[PBEsol ΔSCF on r2SCAN+rVV10 geometries] clean MgO(100) slab, surface Mg atom (bonded to 5 O, and to O of the adsorbate; 0.2 Å above the adsorbate-free surface's top heavy atom; one of 2 alike) beside intact adsorbed HCOOH, coverage 0.71 per nm² (remark: its calibration, in a metal, may not carry over; at best metastable, as a reacted form is lower): Mg 2p3/2 binding energy (referenced to the vacuum level of the adsorbate-free surface, calibrated to one measured line) = 53.50 eV